Computed values

compound, case, method, remark, preferred charge state in the p-type limit (Fermi level at the GaN VBM) [e], stable defect charge state at E_F = E_C of GaN [e]
Si on Ga's site with added H near the interface of pseudomorphic Al0.25Ga0.75N on GaN(0001), "3.6 Å into the GaN from interface 1, the Ga face, (0001), of GaN against Al0.25Ga0.75N", HISS, one site in one model; shallow levels aren't counted; the passivant doesn't stay bonded at the defect, 2, 0.00